Simulation summary

hexagonal La3CuSnSe7 [P6_3], self-trapped hole polaron by r2SCAN+rVV10 -> polaron stabilization energy 0.01 eV, trap level above the valence band edge 0.23 eV, lattice distortion energy 0.22 eV
monoclinic digallium triselenide, self-trapped hole polaron by r2SCAN (remark: no self-trapped carrier was found) -> polaron stabilization energy 0.00 eV